Compound & Functional & Remark & Result \\
\hline
reaction TiCl4* + Si* → TiCl3* + SiCl* on Si-terminated C54-TiSi2(111) & harmonic transition-state theory on optB88-vdW//rev-vdW-DF2 & the same calculation in rev-vdW-DF2 missed its lab check on barriers; the surface itself rearranges & log10 of the forward rate constant in s⁻¹ at 200 °C, per site at unit coverages 6.3; log10 of the forward rate constant in s⁻¹ at 300 °C, per site at unit coverages 7.4; log10 of the forward rate constant in s⁻¹ at 400 °C, per site at unit coverages 8.1 \\
CHCHCHCH(C)O_ads on molybdenum (111) & r2SCAN+rVV10//rev-vdW-DF2 & the same calculation in rev-vdW-DF2 missed its lab check & ΔEf (vs. CH4(g), H2O(g), H2(g)) 3.96 eV \\